Computed values

CaGa3LaO7 in Cmm2, #35 by r2SCAN meta-GGA => bulk modulus 108 GPa